Simulation summary

formula  method  triplet-state energy [eV]
hexagonal BN with the boron atoms at (0,0), (1,-1) and (1,1) and the nitrogen atoms at (-1,-1), (0,0) and (1,0) replaced by carbon  ΔSCF with r²SCAN  1.21